DFT results

r2SCAN run on monoclinic AgPrSe2 (P21/c, no. 14) finished: formation energy = -1.4 eV per atom
HSE06 run on tetragonal CuGaS4Sn (I-4, no. 82) finished: formation energy = -0.6 eV per atom
r2SCAN+rVV10 run on rhombohedral S33Ta16 (R3m, no. 160) finished: formation energy = -1.1 eV per atom
r2SCAN run on rhombohedral gallium molybdate (R-3, no. 148) finished: formation energy = -2.1 eV per atom
r2SCAN run on trigonal C3Hg4Ti4 (P-3m1, no. 164) finished: formation energy = -0.6 eV per atom
r2SCAN+rVV10 run on monoclinic RbS7TeTm5 (Cm, no. 8) finished: formation energy = -2.2 eV per atom
HSE06 run on cubic B3LiN6Sr4 (Im-3m, no. 229) finished: formation energy = -1.1 eV per atom
r2SCAN run on HfZr3Sn4O12 (Pc) finished: formation energy = -2.8 eV per atom